Computed values

RuBC (Amm2) / LDA (remark: doubtful: the cell and its end members may not have kept one structure) / mixing energy relative to RuB<sub>2</sub> and RuC<sub>2</sub> in the Pmmn structure 84.46 meV per atom